Crystal & Space group & System & Functional & Radial distance R of the 4 nearest As atoms from Mg [Å] & Mg–As bond-stretching stiffness for each of the 4 As atoms closest to Mg [eV/Å²] \\
\hline
zinc-blende AlAs & F-43m & Mg on Al's site, charge -1 & PBEsol & 2.55 & 4.7 \\